First-principles data

GGA-PBEsol run on spinel Ni3S4, biaxial ε_∥ = -0.8%, (001) plane finished: mass density = 5.054 g/cm³, average nearest-neighbor distance = 2.173 Å, min. Ni–1NN distance = 2.146 Å, maximum first-shell Ni–neighbour separation r_max = 2.253 Å, strain component in the direction normal to (001) = 0.793 %; vs expt.: unstrained Ni3S4 (Fd-3m): density = 4.7458 g/cm³ (300 K)
RPBE run on B31 NiSi (remark: doubtful: it includes the strain energy of another functional's geometry) finished: ΔE_f = -0.4 eV atom⁻¹; vs expt.: formation enthalpy = -89.6 kJ/mol (298 K)
GGA-PBE run on Al2GeSiO7 (space group #8) finished: mass density = 3.734 g/cm³, average nearest-neighbor distance = 1.714 Å, cell parameter a = 6.431 Å, length of lattice vector b = 7.890 Å, c-axis length = 4.969 Å, conventional-cell β = 109.8 degrees
r2SCAN meta-GGA run on Ga2Y (space group #191), ε_[0001] = +3%, uniaxial (remark: doubtful: the differences between the cells may be largely numerical noise or rounding) finished: lowest zone-centre optic mode frequency (negative when imaginary) = 53.97 1/cm
PET-OMAD-S (machine-learned potential) run on In2PAs (space group P-4m2), at 2 GPa finished: lowest zone-centre optic mode frequency (negative when imaginary) = 53.41 1/cm
GGA-PBE run on Co2PdZrSi4 (space group #6), at 8 GPa finished: D(E) averaged from about 0.2 eV below to about 0.2 eV above E_F = 0.407 states/eV per atom
PET-OMAD-S (machine-learned potential) run on alpha-InCuSe2 finished: ΔE_f = -0.4 eV atom⁻¹; vs expt.: formation enthalpy = -200 kJ/mol
GGA-PBE run on ordered Ge1.5Si1.5N4 (space group #174), biaxial ε_∥ = -2%, (0001) plane finished: strain component in the direction normal to (0001) = 0.902 %
r2SCAN meta-GGA run on TlMgAg4La2 (space group #123) finished: mean atomic volume = 24 Å3/atom
PBE+D3(BJ) run on ordered MoS1.5Se0.5 (space group #156) finished: mass density = 5.694 g/cm³, average nearest-neighbor distance = 2.421 Å, cell parameter a = 3.179 Å, c-axis length = 12.23 Å, avg. NN distance at the Mo site (6 neighbors) = 2.432 Å
DFT-LDA run on ZrNCl, sheet, +0.75% uniaxial strain in its plane, at right angles to a shortest lattice vector finished: E_vac − E_VBM = 6.9 eV
vdW-DF2 run on BiLiO2 (space group #99) finished: m_e* = 0.70 mₑ
HSE06@PBE run on BaPbN2C2S2Cl2 (space group Pm), -2.4% uniaxial strain along [010] finished: calculated minimum direct energy gap = 3.974 eV
r2SCAN meta-GGA run on In7AlP7As (space group Pm), +1% biaxial strain in the (001) plane finished: calculated minimum direct energy gap = 1.021 eV
AM05 run on Cu2CsCl3 (space group #63) (remark: doubtful: it relaxed to a cell whose proportions differ from the given one's by over 8%) finished: m_e* = 0.44 mₑ
r2SCAN+rVV10 run on Pd2Cu2InSnBi2 (space group P3m1) finished: D(E) averaged from about 0.2 eV below to about 0.2 eV above E_F = 0.341 states/eV per atom